Simulation summary

Co₄CuFePd₅Pt [Pm] | hybrid DFT (HSE06) (remark: doubtful: the cell isn't fully relaxed) | net magnetic moment μ: 1.21 μ_B/atom
Co₃Mn₃Si₂ (112̄0) surface [R3m], 5.9 Å thin film | DFT (PBEsol) (remark: doubtful: the cells may be in different spin or electronic states, so their differences needn't come from the stated change) | net magnetic moment μ: 0.71 μ_B/atom
MnFe7 [Cmmm], (100) surface, 4.2 Å film | DFT (r2SCAN) | net magnetic moment μ: 3.15 μ_B/atom
Al₃MnS₈Zn₂ [R3̄m] | DFT (PBEsol) | net magnetic moment μ: 0.15 μ_B/atom
Ni₇Ti₆ (101̄1) surface [R3̄m], 8.1 Å thin film | r²SCAN+rVV10 | net magnetic moment μ: 0.23 μ_B/atom
O₇V₂Y₂ (110) surface [C2/m], 16.0 Å thin film | optPBE-vdW | net magnetic moment μ: 0.18 μ_B/atom
C₂CrTa [P4/mmm] | DFT (r2SCAN) | net magnetic moment μ: 0.61 μ_B/atom
Br₃RbV (101̄0) surface [P6₃/mmc], 6.3 Å thin film | hybrid DFT (HSE06) | net magnetic moment μ: 0.60 μ_B/atom
Fe₄RhZr₅ [P4/mmm] | hybrid DFT (HSE06) | net magnetic moment μ: 0.34 μ_B/atom
PtS₄V [C2/m], two-dimensional crystal, N = 2 layers | DFT (LDA) | net magnetic moment μ: 0.13 μ_B/atom
CoCu₁₂Pt [R3̄] | DFT (PBEsol) (remark: not the ground state) | net magnetic moment μ: 0.08 μ_B/atom
Cd₄FeOSe₄ (100) surface [I4̄], 4.5 Å thin film | hybrid DFT (HSE06) | net magnetic moment μ: 0.40 μ_B/atom
SnZr₈, film with its surfaces parallel to the (110) planes, approximately 14 Å thick, {100} in cubic notation, with titanium replacing the outermost zirconium | DFT (PBEsol) | net magnetic moment μ: 0.28 μ_B/atom
Rh2Co3Ni [P3m1], (11-20) surface, 3.9 Å film | DFT (PBEsol) | net magnetic moment μ: 1.29 μ_B/atom
Fe₄Rh₅Zn (110) surface [P4/mmm], 8.4 Å thin film | r²SCAN+rVV10 | net magnetic moment μ: 1.79 μ_B/atom
CoCu (100) surface [P4/nmm], 3.6 Å thin film | DFT (PBEsol) | net magnetic moment μ: 0.87 μ_B/atom
RhNi4 [I4/mmm], (110) surface, 5.4 Å film | hybrid DFT (HSE06) (remark: doubtful: the run may have ended in a false, metastable or unconverged electronic or spin state) | net magnetic moment μ: 1.01 μ_B/atom
Co₂Ga₂Sr (100) surface [P4/nmm], 4.2 Å thin film | HISS | net magnetic moment μ: 0.62 μ_B/atom
CrO₃Sc (001) surface [Pnma], 10.0 Å thin film | r²SCAN+rVV10 (remark: not the ground state) | net magnetic moment μ: 0.60 μ_B/atom
Co₅Ru₄ [I4/mmm] | DFT (r2SCAN) | net magnetic moment μ: 1.36 μ_B/atom
Cl₆Li₂Os [R3̄] | TM | net magnetic moment μ: 0.22 μ_B/atom
As₂BaMnO₈ [C2/m] | MGGAC (remark: not the ground state) | net magnetic moment μ: 0.25 μ_B/atom
CoNi₂Pt₃ [C2/m] | DFT (r2SCAN) | net magnetic moment μ: 0.81 μ_B/atom
CoPt (100) surface [P4/nmm], 10.7 Å thin film | DFT (PBEsol) | net magnetic moment μ: 1.08 μ_B/atom